| Compound | Space group | Case | Method | Result | experimental value |
|---|---|---|---|---|---|
| monoclinic Pt<sub>4</sub>Si<sub>3</sub>Ge | Pm | - | PET-OMAD-S (machine-learned potential) | transverse speed of sound in a polycrystal 2.153 km/s; elastic Debye temperature 291.1 K | - |
| tetragonal TiTa<sub>2</sub>Nb<sub>5</sub> | I4/mmm | in the TiTa<sub>2</sub>W<sub>5</sub> lattice | DFT-PBEsol | phonon-limited resistivity at 300 K 19.2 μΩ cm | - |
| trigonal MgZn<sub>7</sub>S<sub>6</sub>O<sub>2</sub> | P3m1 | - | DFT-PBEsol | bulk modulus 87 GPa | - |
| tetragonal Ta<sub>2</sub>Rh<sub>2</sub>In | I4/mmm | - | PET-OMAD-S (machine-learned potential) | elastic constant C44 71.72 GPa; Poisson's ratio (Hill average) 0.364 | - |
| orthorhombic Rb<sub>2</sub>Au<sub>2</sub>Se<sub>3</sub>S | Amm2 | - | DFT (r2SCAN) | density 5.925 g/cm³; mean distance to the nearest neighbour 2.712 Å; lattice constant a 3.675 Å; lattice constant b 11.17 Å; lattice constant c 11.38 Å; mean distance from S to its 2 nearest neighbours 2.398 Å | - |
| CuAlTe2 | Pm | - | r²SCAN+D3(BJ)-ATM+SOC | energy of formation -0.33 eV/atom | - |
| orthorhombic Be<sub>2</sub>C<sub>3</sub> | Pnnm | +3.6% axial strain in the [010] direction | DFT (r2SCAN) | energy relative to the unstrained cell 6.546 meV/atom; uniaxial stress, positive in tension 6.885 GPa | - |
| orthorhombic TiMoGe<sub>4</sub> | F222 | - | DFT-PBEsol | volume 15.2 Å³/atom | - |
| trigonal Ti<sub>6</sub>As | P-31m | - | PET-OMAD-S (machine-learned potential) | lowest optical phonon at the zone centre (negative if imaginary) 35.49 cm⁻¹ | - |
| trigonal BaSi<sub>2</sub> | - | - | SCAN | theoretical band gap 0.00 eV | BaSi2 (orthorhombic): band gap = 1.3 eV (polycrystal, resistivity vs temperature) |
| trigonal Zr<sub>3</sub>S<sub>2</sub>Se<sub>4</sub> | P-3m1 | biaxially strained by +1% in the (0001) plane | r²SCAN+D3(BJ) | strain normal to the (0001) plane -0.467 % | - |
| PbNb2GaSb2 | P-4m2 | - | DFT-PBEsol | bulk modulus 121 GPa | - |